Calculations on orthorhombic ordered YTa₀.₅Nb₁.₅Ge₂ (C222) with r²SCAN yield a volume of 19.5 Å³ per atom.

With HISS, we obtain for a thin (001)-oriented layer of Y₆Ru₅Ag (about 7 Å thick ({110} on the underlying cubic axes), with Os for the outermost Ru) a work function φ of 3.87 eV.